Simulation summary

HSE06 run on Cu3GeO5 in P-1 finished: formation energy = -1.02 eV/atom
r2SCAN+DMFT at 600 K, paramagnetic run on NaSr3RuO6 in R-3c, no. 167, double counting: following, bands: r2scan, kelvin: 600 finished: paramagnet's gap by DMFT = 1.4 eV, paramagnet's largest lasting local moment along one axis by DMFT = 2.37 μB, largest instantaneous local moment along one axis by DMFT = 2.68 μB
r2SCAN+rVV10 run on SrCuScSe3 in Cmcm finished: formation energy = -1.71 eV/atom
r2SCAN+rVV10 run on Cu3GaO6 in R3, no. 146 finished: formation energy = -0.98 eV/atom